Cd1 Hg1 Se1 Te1 [P3m1] by Stillinger-Weber (force field) → bulk modulus B0 47 GPa
Hg1 Pb1 Se1 Te1 [R3m] by r²SCAN → average DOS within approximately ±0.2 eV of the Fermi level 0.223 states/eV per atom, Fermi velocity averaged over the Fermi surface 5.614 10⁵ m/s